With ωB97X-D3(BJ), we obtain for the reaction IrCl(CO)3(g) + SiH3N(CH3)2(g) → Ir(N(CH3)2)(CO)3(g) + SiH3Cl(g) (ligand exchange) a new Ir–N bond length in the first product of 1.98 angstrom, a MBO of the newly formed Ir–N bond in product 1 of 0.78, a Hirshfeld charge of Ir in the first product of 0.05 e, a d(Si–Cl) of the new bond in the second product of 2.05 angstrom, a second-product Mayer bond order for the newly created Si–Cl bond of 1.13 and a Hirshfeld charge on Si in the second product of 0.34 e.